## Zn₃Hg₃Se₂S₄ (Cm, no. 8)
r²SCAN results
m_e*: 0.09 m_0

## ThOsH6 (R-3m)
PBEsol+SOC results
m_e*: 0.69 m_0

## CsRb₂Mg₃H₉ (R3m, no. 160)
PBEsol results
m_e*: 0.38 m_0

## BeCdSSe (Pmm2, no. 25)
vdW-DF3-opt1 results
m_e*: 0.19 m_0

## ordered AlP₀.₂₅As₀.₂₅Sb₀.₅ (I4̄, no. 82)
r²SCAN+D3(BJ) results
m_e*: 0.32 m_0

## ordered Mg₀.₅Zn₀.₅Se (P3m1, no. 156)
LAK results
m_e*: 0.18 m_0

## MgPb3Sn2Te6 (P3m1)
TASK results
m_e*: 0.18 m_0

## Sr₂ThLi₂Te₅ (C2/m, no. 12)
PBEsol results
m_e*: 0.43 m_0

## ordered Ca₂Si₀.₅Ge₀.₅ (R3̄m, no. 166)
r²SCAN results
m_e*: 0.43 m_0

## MgSnP2O8 (C2/m)
WC results
m_e*: 0.56 m_0

## RbSrSbCl₆ (P312, no. 149)
r²SCAN+rVV10 results
m_e*: 1.05 m_0

## LaSbAs₂O₈ (I4̄, no. 82)
LDA results
m_e*: 0.73 m_0

## Pb₇S₂Se₃Te₂ (R3m, no. 160)
r²SCAN+rVV10 results
m_e*: 0.44 m_0

## KAgPbF₆ (P312, no. 149)
optB88-vdW results
m_e*: 1.01 m_0

## K3RbCl4F4 (Amm2)
PBEsol results
m_e*: 1.41 m_0

## Al₄NP₂As (P4̄m2, no. 115)
r²SCAN results
m_e*: 0.24 m_0